compound & symmetry & case & method & remark & surface energy [J/m2] \\
\hline
Na3Ba3As2Bi & P-62m, No. 189 & (10-10) surface plane, d_slab = 7.1 Å & DFT-r2SCAN & - & 0.57 \\
LaCu2P2 & I4/mmm, No. 139 & (100) surface plane, d_slab = 11.6 Å & DFT (LDA) & doubtful: it includes the strain energy of another functional's geometry & 1.39 \\
Ti4O5 & I4/m, No. 87 & (001) surface plane, d_slab = 4.1 Å & DFT-PBEsol & - & 0.96 \\
Sc3Pt2In & P4/mmm & (101) surface, 12.6 Å film & vdW-DF2 & doubtful: it includes the strain energy of another functional's geometry & 1.11 \\
AgInSe2 & Pna21 & (010) surface, 8.5 Å film & MACE-MPA-0 (machine-learned potential) & - & 0.26 \\
Ca2PtAu & Amm2, No. 38 & (010) surface plane, d_slab = 7.8 Å & rev-vdW-DF2 & doubtful: it includes the strain energy of another functional's geometry & 1.04 \\
CeAl2Ge2 & P-3m1, No. 164 & (11-20) surface plane, d_slab = 8.5 Å & PET-OMat-S (machine-learned potential) & - & 0.84 \\
Eu2PBr & R-3m & (11-20) surface, 8.4 Å film & PET-OMat-S (machine-learned potential) & - & 0.63 \\
CaScTaIr2 & I-4m2, No. 119 & (100) surface plane, d_slab = 8.7 Å & DFT (LDA) & doubtful: it includes the strain energy of another functional's geometry & 1.71 \\
RhAsP & P21/c & (001) surface, 8.2 Å film & PET-OMAD-S (machine-learned potential) & - & 1.23 \\
Y5NiAu4 & P4/mmm, No. 123 & (101) surface plane, d_slab = 6.9 Å & r²SCAN+rVV10 & - & 1.39 \\
Hf2NiC & Cmcm, No. 63 & (110) surface plane, d_slab = 16.4 Å & HISS & doubtful: it includes the strain energy of another functional's geometry & 2.85 \\
HfNbTi2C4 & Cm & (010) surface, 7.8 Å film & SevenNet-0 (machine-learned potential) & - & 3.13 \\
BaIn4Ge2 & P4_2/mnm, No. 136 & (001) surface plane, d_slab = 8.9 Å & DFT-r2SCAN & - & 0.45 \\
Mg3AgCu2 & P4/mmm, No. 123 & (110) surface plane, d_slab = 4.4 Å & DFT-r2SCAN & - & 0.96 \\
Rh2ZnIn2 & P4/mbm, No. 127 & (100) surface plane, d_slab = 6.5 Å & r²SCAN+SOC & doubtful: it includes the strain energy of another functional's geometry & 1.78 \\